{"formula": "monoclinic HfO2", "sg": "P21/c", "case": "Ti on Hf's site next to interstitial Li, charge 0, spin 1/2, about C1 symmetry", "xc": "DD-PBE0 on HSE06 geometries", "spin population summed over all Hf atoms [electrons]": 0.01, "spin population summed over all Li atoms [electrons]": 0.03, "spin population summed over all O atoms [electrons]": 0.08, "spin population summed over all Ti atoms [electrons]": 0.87}